Calculated properties

r2SCAN gives Te_{Se}^0 (3-fold site) in triclinic Ge3SSeTe [P1] (36-atom cell) an average nearest-neighbor outward relaxation at the defect site of 0.102 Å and a maximum change in position of a host atom of 0.118 Å.

r2SCAN predicts that a neutral Rh vacancy in Ca2RhZn3 [R-3m] (24-atom cell) has an average nearest-neighbor outward relaxation at the defect site of 0.040 Å and a maximum change in position of a host atom of 0.068 Å.

r2SCAN predicts that neutral P on the Ga site (PGa) (site 3 of 4) in monoclinic Ga<sub>2</sub>NP [Cm, monoclinic] (32 atoms per supercell) has an average nearest-neighbor outward relaxation at the defect site of -0.224 Å and a maximum change in position of a host atom of 0.345 Å.

r2SCAN gives a neutral vacancy on the O sublattice (VO) (next to 1 Fe and 1 Ti) in trigonal Fe<sub>2</sub>O<sub>9</sub>Sr<sub>3</sub>Ti [P-3m1, trigonal] (45 atoms per supercell) an average nearest-neighbor outward relaxation at the defect site of 0.117 Å and a maximum change in position of a host atom of 0.319 Å.

PBEsol gives a neutral Ge vacancy (next to 4 Sn) in SnGe3Si [P1] (30-atom cell) an average nearest-neighbor outward relaxation at the defect site of -0.482 Å and a maximum change in position of a host atom of 0.532 Å.

r2SCAN gives neutral Ti on the Zr site (TiZr) in cubic TiZn<sub>4</sub>Zr [F-43m, cubic] (24 atoms per supercell) an average nearest-neighbor outward relaxation at the defect site of -0.025 Å and a maximum change in position of a host atom of 0.038 Å.

r2SCAN predicts that a neutral Hf-on-Ga antisite in Hf3Ti7Ga3Sb3 [P-62m] (32-atom cell) has an average nearest-neighbor outward relaxation at the defect site of 0.033 Å and a maximum change in position of a host atom of 0.254 Å.

r2SCAN predicts that a neutral Al-on-Au antisite (9-fold site) in Sr2Au2Al [C2/m] (30-atom cell) has an average nearest-neighbor outward relaxation at the defect site of -0.125 Å and a maximum change in position of a host atom of 0.213 Å.

r2SCAN gives neutral La on the Ca site (LaCa) in tetragonal CaLa<sub>2</sub>Zn [P4mm, tetragonal] (32 atoms per supercell) an average nearest-neighbor outward relaxation at the defect site of 0.120 Å and a maximum change in position of a host atom of 0.234 Å.

PBEsol predicts that a neutral vacancy on the Se sublattice (VSe) (next to 3 Ga and 3 In) in monoclinic GaIn<sub>4</sub>Se<sub>2</sub>Te<sub>3</sub> [Cm, monoclinic] (30 atoms per supercell) has an average nearest-neighbor outward relaxation at the defect site of -0.314 Å and a maximum change in position of a host atom of 0.647 Å.

r2SCAN predicts that neutral Ta on the Nb site (TaNb) in orthorhombic NbTaW<sub>6</sub> [Cmmm, orthorhombic] (32 atoms per supercell) has an average nearest-neighbor outward relaxation at the defect site of 0.002 Å and a maximum change in position of a host atom of 0.006 Å.

r2SCAN gives a neutral Fe vacancy in FeRhNi6 [P4/mmm] (32-atom cell) an average nearest-neighbor outward relaxation at the defect site of -0.022 Å and a maximum change in position of a host atom of 0.026 Å.

PBEsol predicts that neutral As on the Ga site (AsGa) (next to 1 As and 3 P) in rhombohedral AsGa<sub>2</sub>In<sub>5</sub>P<sub>6</sub> [R3m, rhombohedral] (42 atoms per supercell) has an average nearest-neighbor outward relaxation at the defect site of 0.119 Å and a maximum change in position of a host atom of 0.178 Å.

r2SCAN gives neutral Co on the B site (CoB) in tetragonal B<sub>2</sub>CoFeLa [I-4m2, tetragonal] (25 atoms per supercell) an average nearest-neighbor outward relaxation at the defect site of -0.030 Å and a maximum change in position of a host atom of 0.344 Å.

r2SCAN predicts that a neutral vacancy on the As sublattice (VAs) in orthorhombic AsB<sub>2</sub>Nb<sub>5</sub> [Fmmm, orthorhombic] (32 atoms per supercell) has an average nearest-neighbor outward relaxation at the defect site of -0.028 Å and a maximum change in position of a host atom of 0.067 Å.

r²SCAN+D3(BJ) gives a neutral vacancy on the Se sublattice (VSe) (next to 3 Al) in monoclinic AlAsSe<sub>3</sub> [C2/m, monoclinic] (30 atoms per supercell) an average nearest-neighbor outward relaxation at the defect site of 0.492 Å and a maximum change in position of a host atom of 0.796 Å.